DFT (PBEsol) predicts that Ca3Ni7SiGe (R3m) has a density of states N(E) averaged over approximately EF ± 0.4 eV of 0.586 states/eV per atom.
hybrid DFT (HSE06) predicts that GeSe2 (#122) (pressurized to 8 GPa) has a computed direct gap Eg,dir of 1.972 eV and a hole effective mass (harmonic mean over directions) of 0.307 mₑ. Measurements on GeSe2 (P21/c) at ambient pressure find a band gap of 2.5 eV (crystalline).
TASK predicts that Ba2CaTe3 (#164) has a hole effective mass (harmonic mean over directions) of 0.492 mₑ.
PET-OMat-S (machine-learned potential) gives In3GaBAs5 (#160) a formation enthalpy of 0.00 eV atom⁻¹.
MVS gives Cu3NbS4 (#215) (lattice fixed to that of Cu3VS4) an electron band mass of 1.21 mₑ.
DFT (PBEsol) predicts that Co3B2 (#127) (pressurized to 6 GPa) has a density of states N(E) averaged over approximately EF ± 0.2 eV of 0.908 states/eV per atom, a spin polarisation near the Fermi level of -13.66 % and a maximum local spin moment of 0.262 μ_B.
DFT (PBEsol) gives Zr10CrW (#2) ((001)-plane biaxial strain: +1.6%) a cell volume per atom of 20.9 A^3/atom.
PET-OMat-S (machine-learned potential) gives Li5Co2S4Br (#44) a cell volume per atom of 16.8 A^3/atom.
DFT (PBEsol) gives AsBi (#12) a cell volume per atom of 27.6 A^3/atom.
DFT (r2SCAN) gives CsZnInCl6 (#149) a lowest ω_opt(Γ) (< 0 if imaginary) of 44.20 1/cm.
hybrid DFT (HSE06) predicts that Ta2Ni3PdAu2 (#21) has a density of states N(E) averaged over approximately EF ± 0.4 eV of 0.579 states/eV per atom.
hybrid DFT (HSE06) predicts that CrAlF6 (Fm-3m) has a unit cell dimension a of 7.406 Å, a volumetric mass density of 3.155 g/cc and an avg. NN distance rNN of 1.814 Å.
hybrid DFT (HSE06) gives TaTi5Co2 (#115) (remark: without LO-TO splitting) an ω_max(Γ) of 351 1/cm.
SG4 gives Ti3Ge (#223) a cell volume per atom of 15.5 A^3/atom.
PBEsol+DMFT predicts that CrPt (#51) ((001)-plane biaxial strain: -2%) has a maximum long-time d-shell magnetic moment in the paramagnetic phase of 3.182 μ_B and a highest instantaneous on-site magnetic moment of the d electrons of 3.523 μ_B.
DFT (LDA) predicts that NiAuPd3Al (#187) has a density of states N(E) averaged over approximately EF ± 0.2 eV of 0.521 states/eV per atom.
r2SCAN+rVV10 gives Ga2B4N5Sb (#156) a density of states N(E) averaged over approximately EF ± 0.4 eV of 0.174 states/eV per atom.
HSE12 predicts that LaMnSiN (#129) (collinear AFM, moments changing sign from one (110) plane to the next) has a computed Eg of 0.00 eV.
DFT (PBEsol) gives MnZn3Te4 (#160) (magnetic ordering: 120° spiral) a computed Eg of 0.93 eV.
hybrid DFT (HSE06) predicts that Ba4SiGe3 (#8) has a density of states N(E) averaged over approximately EF ± 0.2 eV of 0.211 states/eV per atom.
DFT (PBEsol) predicts that Hf2NbGe2 (#127) has a computed Eg of 0.00 eV.
hybrid DFT (HSE06) predicts that Al2NiAg3 (#12) (remark: doubtful: it relaxed to a cell whose proportions differ from the given one's by over 8%) has a density of states N(E) averaged over approximately EF ± 0.2 eV of 0.247 states/eV per atom.
mBJ predicts that K2InBiCl6 (#146) has a hole effective mass (harmonic mean over directions) of 0.588 mₑ.
DFT (r2SCAN) gives Cs5AuO2Te (P4/mmm) (+1.5% uniaxial strain along [001]) (remark: doubtful) a hole effective mass (harmonic mean over directions) of 1.918 mₑ.